DFT results

1. HfZn (Pm-3m): r2SCAN magnetic moment 0.00 μB/atom
2. orthorhombic GaPdY (Pnma): r2SCAN with the coupling to phonons Sommerfeld coefficient γ in r2SCAN 5.82 mJ/(mol K²)